Computed values

At the r²SCAN level, the (11-20) Ni3Co3Ru surface (R3m) (3.8 Å slab) shows a net magnetic moment of 1.38 μB/atom.

According to HSE, the (001) Ni6Pd2Fe surface (C2/m) (10.8 Å slab) (remark: doubtful: the run may have ended in a false, metastable or unconverged electronic or spin state) has a work function of 4.21 eV.

According to HSE, an antimony substitutional on aluminum in Rh2O3(II)-type Al2O3 (substituted fraction x = 1/16) has a theoretical widest gap near the Fermi level of 4.488 eV and a theoretical gap between filled and empty levels of 4.488 eV. In experiments on undoped Al2O3 (α, R-3c), the band gap is 8.8 eV (300 K).

At the EAM (force field) level, Al5AuNi2 (P2) shows a volume of 15.5 Å³/atom.

According to GGA-PBEsol, MoZr3C2N2 (Cm) has a density of states within about 0.2 eV of the Fermi level of 0.399 states/eV per atom, a shear modulus (Hill average) of 159.4 GPa, a Young's modulus (Hill average) of 397.7 GPa, a Poisson's ratio (Hill average) of 0.247, a longitudinal speed of sound in a polycrystal of 7.958 km/s and a transverse speed of sound in a polycrystal of 4.609 km/s.

According to TM, HfSbTe (Immm) (remark: doubtful: it includes the strain energy of another functional's geometry) has a formation energy of -0.73 eV/atom.

At the HSE level, the (010) Pb3TeO4I2 surface (Amm2) (5.7 Å slab) shows a theoretical band gap of 2.93 eV.

According to r2SCAN+SOC, the (110) InAg2Zr surface (Fm-3m) (7.1 Å slab) has a density of states within about 0.2 eV of the Fermi level of 0.641 states/eV per atom.

At the MACE-MPA-0 (machine-learned potential) level, CaNi2Cu4 (I4/mmm) shows a formation energy of -0.06 eV/atom.

According to r²SCAN, the (010) surface of SrCa2Au (Pnma) (14.9 Å film) has a density of states within about 0.2 eV of the Fermi level of 0.872 states/eV per atom.

At the HISS level, the (001) CdTlBr3 surface (Pnma) (7.6 Å slab) (remark: doubtful: it includes the strain energy of another functional's geometry) shows a surface energy of 0.08 J/m2.

According to r²SCAN, a neutral gallium interstitial in Ga2Au8Mg (P-1) (33-atom supercell, elemental reference states) has a formation energy of 0.69 eV.

According to SevenNet-0 (machine-learned potential), HgAg2SiOTe3 (Cm) has a formation energy of -0.38 eV/atom.

At the GGA-PBEsol level, a vanadium substitutional on tungsten in AlWO4 (C2/m) (substituted fraction x = 1/6) shows a substitution energy of -0.49 eV.

According to r²SCAN, the neutral nickel vacancy (site 1 of 2) in Ni2InBiO6 (R3) (40-atom supercell, elemental reference states) (remark: doubtful: the cells may be in different spin or electronic states, so their differences needn't come from the stated change) has a formation energy of 2.14 eV.

According to LDA, Br substituting for O in rock-salt CaO (Fm-3m) (1 in 16) (remark: doubtful: it includes the strain energy of another functional's geometry) has a substitution energy of 5.93 eV.

According to r²SCAN, a neutral scandium-on-palladium antisite in AgPdSc2 (Fm-3m) (32-atom supercell, elemental reference states) has a formation energy of 2.52 eV.

According to SevenNet-0 (machine-learned potential), a neutral chlorine-on-sulfur antisite in a sheet of AlSCl (36-atom supercell, elemental reference states) has a formation energy of 0.14 eV.

At the GGA-PBEsol level, Sb substituting for P in Y2VPO8 (I-4m2) (1 in 4) shows a theoretical widest gap near the Fermi level of 3.226 eV and a theoretical gap between filled and empty levels of 3.226 eV.

According to r²SCAN, the neutral chlorine vacancy (site 2 of 3) in a sheet of Nb3TeCl7 (33 atoms per supercell) has a height between the outermost atoms of 3.847 Å, a mean outward shift of the defect site's first shell of neighbours of 0.174 Å and a largest shift of a host atom of 0.178 Å.

According to LDA+U, 4Hb-TaS2 has a density of states within about 0.4 eV of the Fermi level of 0.507 states/eV per atom.

At the r2SCAN+D3(BJ) level, the neutral scandium vacancy in ZrScLuO5 (Cmc2_1) (32 atoms per supercell) shows a net spin moment of the cell of 3 μB and a largest spin moment on one atom of 0.708 μB.

At the r²SCAN level, InGaS2 (I4/mcm) shows a refractive index at 193 nm of 1.829 and an extinction coefficient at 193 nm of 1.760.

At the PET-MAD-S 1.6 (machine-learned potential) level, the neutral tantalum vacancy in Mo2W5Ta (I4/mmm) (32-atom supercell, elemental reference states) shows a formation energy of 3.92 eV.